{"formula": "monoclinic Al₂Se₃", "sg": "Cc, #9", "xc": "r²SCAN", "bulk modulus [GPa]": 33}
{"formula": "monoclinic Ca₂Ir₂Sn", "sg": "C2/c, #15", "xc": "r²SCAN", "bulk modulus [GPa]": 88}
{"formula": "Ba5Al", "sg": "C2/m", "xc": "r²SCAN", "bulk modulus [GPa]": 10}
{"formula": "tetragonal Sc₃Rh₂", "sg": "P4/mmm, #123", "xc": "r²SCAN", "bulk modulus [GPa]": 108}
{"formula": "monoclinic V₂I₃Br", "sg": "C2/m, #12", "xc": "r2SCAN+U+rVV10", "bulk modulus [GPa]": 19}
{"formula": "orthorhombic ZrAu₄", "sg": "Pnma, #62", "xc": "r²SCAN", "bulk modulus [GPa]": 157}
{"formula": "tetragonal TiCrRh₆", "sg": "P4/mmm, #123", "xc": "r²SCAN", "bulk modulus [GPa]": 244}
{"formula": "BaCo2Ga2", "sg": "Fddd", "xc": "r²SCAN", "bulk modulus [GPa]": 57}
{"formula": "rhombohedral PdAl", "xc": "r²SCAN", "bulk modulus [GPa]": 166}
{"formula": "rhombohedral Ca₄MgGa₂", "sg": "R3̄m, #166", "xc": "r²SCAN", "bulk modulus [GPa]": 31}
{"formula": "NaCrP2S6", "sg": "P21/c", "xc": "r²SCAN", "bulk modulus [GPa]": 17}
{"formula": "Fe4Pd5Pt4", "sg": "I4/m", "xc": "r²SCAN", "bulk modulus [GPa]": 204}
{"formula": "tetragonal MoFeNi₆", "sg": "P4/mmm, #123", "xc": "r²SCAN", "bulk modulus [GPa]": 228}
{"formula": "CaPb2O2Cl2", "sg": "C2/m", "xc": "r2SCAN+rVV10", "bulk modulus [GPa]": 31}
{"formula": "tetragonal PtAlTaO₆", "sg": "P4₂nm, #102", "xc": "r²SCAN", "bulk modulus [GPa]": 248}
{"formula": "tetragonal YCu₂GaGe", "sg": "P4/nmm, #129", "xc": "r²SCAN", "bulk modulus [GPa]": 110}
{"formula": "NdNi2In", "sg": "Pmma", "xc": "r²SCAN", "bulk modulus [GPa]": 91}
{"formula": "NbPS", "sg": "Immm", "xc": "r²SCAN", "bulk modulus [GPa]": 150}
{"formula": "C3H6BiI2NS2", "sg": "C2/c", "xc": "r2SCAN+rVV10", "bulk modulus [GPa]": 11}
{"formula": "trigonal CaLa₂C", "sg": "P3̄m1, #164", "xc": "r²SCAN", "bulk modulus [GPa]": 32}
{"formula": "monoclinic Y₂MgVO₆", "sg": "C2/m, #12", "xc": "r2SCAN+U", "bulk modulus [GPa]": 160}
{"formula": "CaRuPdSi2", "sg": "I-4m2", "xc": "r²SCAN", "bulk modulus [GPa]": 127}
{"formula": "hexagonal Zr₃PdCu₂Al₃", "sg": "P6̄2m, #189", "xc": "r²SCAN", "bulk modulus [GPa]": 137}
{"formula": "BaSO3", "sg": "Pm", "xc": "r²SCAN", "bulk modulus [GPa]": 52}